Q: What does r²SCAN give for Mn at the Cr position (site 2 of 4) in C3 Cr2 Nb2 Si1 [P3m1] (25% Mn)?
A: The unit cell dimension a is 3.078 Å, the lattice parameter c is 22.32 Å, the average distance from the dopant site to its 6 nearest neighbors is 2.139 Å and the volume change per atom is -0.054 %.

Q: What does r²SCAN give for Bi5 Hf4 Sb3 [Fmm2]?
A: The D_calc is 11.33 g/cm³, the nearest-neighbor distance averaged over all atoms is 3.058 Å, the unit cell dimension a is 8.480 Å, the b is 8.481 Å, the lattice parameter c is 17.31 Å and the average distance from Sb to its 5 nearest neighbors is 3.060 Å.

Task: estimate the r2SCAN+rVV10 result for As2 Ga4 In1 Sb3(100) [I-4m2] (4.3 Å film).
Answer: electron affinity χ 4.05 eV

Task: estimate the HSE06 result for C15 NbCo2.
Answer: mean density of states in a window of roughly ±0.4 eV centred on EF 0.872 states/eV per atom

Task: estimate the r²SCAN result for TiVMoCo [P4mm].
Answer: unit cell dimension a 3.028 Å, lattice parameter c 5.971 Å, D_calc 7.696 g/cm³, nearest-neighbor distance averaged over all atoms 2.583 Å and shortest interatomic distance 2.575 Å

Task: estimate the r²SCAN result for the (100) surface of Pu2Pd2In [P4/mbm] (7.4 Å film) (remark: not the ground state).
Answer: vacuum work function 3.04 eV

Q: What does r2SCAN+rVV10 give for the (100) surface of Rh3NiB2 [C2/m] (5.5 Å film)?
A: The computed Eg is 0.00 eV.

Task: estimate the HSE06 result for Ag5 Al1(10-10) [P-3m1] (10.0 Å film).
Answer: vacuum work function 4.14 eV

Task: estimate the GGA-PBEsol result for Mg3Sc4Hf [P4/mmm].
Answer: average volume per atom 22.7 Å^3/atom

Q: What does GGA-PBEsol give for Pt at the Al position in MoSi2-type Au2Al (1 in 9)?
A: The mean density of states in a window of roughly ±0.4 eV centred on EF is 0.282 states/eV per atom.

Q: What does HSE06 give for the neutral Ca vacancy (11-fold site) in Ca2 Ge2 Pt1 [C2/m] (30-atom cell)?
A: The mean density of states in a window of roughly ±0.4 eV centred on EF is 0.370 states/eV per atom.

Task: estimate the r²SCAN result for the neutral Cr vacancy in Cr1 Ir2 Zn1 [P4/mmm] (32-atom cell).
Answer: mean density of states in a window of roughly ±0.4 eV centred on EF 0.725 states/eV per atom

Q: What does GGA-PBEsol give for the neutral W vacancy (next to 4 Ta and 4 W) in Ta4 W3 [I4/mmm] (35-atom cell, W-rich)?
A: The defect formation enthalpy ΔHf is 3.94 eV.

Task: estimate the HISS+SOC result for a sheet of Mo1 S6 Sn1 W1 [Cm] (1 layer).
Answer: computed Eg^dir 1.259 eV and directionally averaged hole effective mass (harmonic mean) 0.946 m0

Q: What does MEAM (force field) give for Co4 Cr1 Fe1 [P-1]?
A: The transverse sound velocity vt of the polycrystalline aggregate is 2.848 km s⁻¹ and the θD from elastic constants is 425.5 K.

Task: estimate the GGA-PBEsol result for neutral antisite P on the In sublattice (site 1 of 7) in As4 In7 N2 P1 [Imm2] (28-atom cell, from the pure elements).
Answer: defect formation enthalpy ΔHf 0.22 eV

Q: What does GAM give for Al1 As5 B2 Ga2(11-20) [R3m] (5.6 Å film) (remark: doubtful: it includes the strain energy of another functional's geometry)?
A: The specific surface energy is 0.32 J/m².

Task: estimate the r2SCAN+SOC result for neutral antisite N on the C sublattice in C1 N2 Nb1 Zr2 [I4/mmm] (30-atom cell, from the pure elements) (remark: doubtful: it includes the strain energy of another functional's geometry).
Answer: defect formation enthalpy ΔHf -1.17 eV

Task: estimate the rVV10 result for a sheet of H1 Te2 V1 [R3m] (2 layers).
Answer: cleaving energy 0.47 J/m²

Task: estimate the r²SCAN result for Al2 In1 P3 [Cc].
Answer: unit cell dimension a 6.870 Å, b 11.92 Å and lattice parameter c 6.865 Å

Q: What does GGA-PBEsol give for Al2 Ni1 Ti1(001) [Cmcm] (9.4 Å film)?
A: The specific surface energy is 2.35 J/m².

Task: estimate the LDA result for Bi at the S position (site 4 of 4) in 6R-TaS2 [R3m] (1 in 16) (remark: doubtful: it includes the strain energy of another functional's geometry).
Answer: substitution energy E_sub 2.11 eV

Q: What does r²SCAN give for As at the Si position (next to 5 Hf, 3 Pd and 1 Si) in Hf2 Pd1 Si2 [C2/m] (1 in 12)?
A: The substitution energy E_sub is 0.51 eV.

Q: What does GGA-PBEsol give for Cu substituting for Pd in U2PdS4 [Fdd2] (1 in 4)?
A: The unit cell dimension a is 10.39 Å, the b is 13.01 Å, the lattice parameter c is 8.054 Å, the average distance from the dopant site to its 4 nearest neighbors is 2.328 Å and the volume change per atom is 0.043 %.